First-principles data

scandium hafnium nitride (ScHf₇N₁₀) (space group Pm) was studied in r2SCAN meta-GGA, where its bulk modulus B_0 equals 189 GPa. Within HSE06 hybrid DFT, I2 Se1 Sn2 (space group R-3m) is found to have a calculated energy band gap of 1.1 eV.